Simulation summary

r2SCAN gives monoclinic Zr3CaSr2O9 [Pm] an electron effective mass of 0.76 m₀.
r2SCAN gives trigonal ScY3La2Se9 [P3m1] (remark: doubtful) an electron effective mass of 2.94 m₀.
r2SCAN gives rhombohedral MnHgNa2Cl6 [R3] an electron effective mass of 0.55 m₀.
r2SCAN gives HfZrPt2AlBi [I-4] (+2% uniaxial strain along [001], other dimensions held) an electron effective mass of 0.69 m₀.